First-principles data

Crystal & Space group & measured & Theory & Result \\
\hline
SrLaFeTcO6 & P21, no. 4 & - & DFT (r2SCAN) & largest local moment 3.77 μ_B; saturation magnetic polarisation Js 0.00 T; ferromagnetic stabilization energy relative to the lowest competing magnetic order -166.5 meV per magnetic atom \\
CuS & Fd-3m & CuS (P63/mmc): formation enthalpy = -53.14 kJ/mol (298 K) & DFT (PBE) & E_f 0.65 eV per atom \\
LiCoGaH5 & P4/nmm, no. 129 & - & DFT (PBE) & E_f -0.10 eV per atom \\
Be11Al2C7 & R3m, no. 160 & - & DFT (r2SCAN) & E_f -0.23 eV per atom \\
LaPdCu & Pnma & - & DFT (r2SCAN) & computed bandgap 0.00 eV \\
MgS & F-43m & MgS (Fm-3m): cohesive energy = 739 kJ/mol (heats of formation); MgS (cubic, Fm-3m): density = 2.68 g/cm³ (298 K) & DFT (PBE) & D_calc 2.02 g/cm^3; energy relative to the most stable decomposition products 14 meV per atom; cohesive energy 3.71 eV per atom \\
jadeite-type NaAlGe2O6 & - & - & DFT (PBE) & net magnetic moment μ 0.00 μB per atom \\
TlOF & Imm2 & - & hybrid DFT (HSE06) & computed bandgap 1.04 eV \\
TlWSe2Br & Pca21, no. 29 & - & r2SCAN+rVV10 & D_calc 8.28 g/cm^3; energy relative to the most stable decomposition products 36 meV per atom; cohesive energy 4.24 eV per atom \\
IrCuSi & Pnma, no. 62 & - & DFT (r2SCAN) & net magnetic moment μ 0.00 μB per atom \\
Ag2SrTa2O7 & C2/m, no. 12 & - & DFT (r2SCAN) & computed bandgap 2.01 eV \\
lepidocrocite-type vanadium(III) oxyhydroxide & Cmc21, no. 36 & - & r2SCAN+rVV10 & largest local moment 1.46 μ_B; saturation magnetic polarisation Js 0.00 T; ferromagnetic stabilization energy relative to the lowest competing magnetic order -16 meV per magnetic atom \\
La2PtSi2 & C2/m, no. 12 & - & DFT (r2SCAN) & net magnetic moment μ 0.00 μB per atom \\
RbLiBeF4 & I-4, no. 82 & - & DFT (r2SCAN) & D_calc 2.91 g/cm^3; energy relative to the most stable decomposition products 79 meV per atom; cohesive energy 4.63 eV per atom \\
BiZnO2Cl & P21/m, no. 11 & - & HSE06+D3 & computed lowest direct bandgap 5.13 eV; D_calc 6.51 g/cm^3; energy relative to the most stable decomposition products 73 meV per atom \\
ScZrGe & Pnma, no. 62 & - & DFT (r2SCAN) & E_f -0.68 eV per atom \\